r2SCAN+U run on Mg2ScWO6 (space group P1) finished: B/G ratio = 2.01, longitudinal elastic wave velocity (vl) = 7.14 km/s, sound velocity vT (shear mode) = 3.91 km/s, average sound speed v_avg = 4.36 km/s, θD = 585 K, minimum lattice thermal conductivity κ_min = 1.7 W/m·K
r2SCAN+rVV10 run on TlIn5S6 (space group P21/m) finished: B/G ratio = 2.04, longitudinal elastic wave velocity (vl) = 3.57 km/s, sound velocity vT (shear mode) = 1.94 km/s, average sound speed v_avg = 2.17 km/s, θD = 221 K, minimum lattice thermal conductivity κ_min = 0.48 W/m·K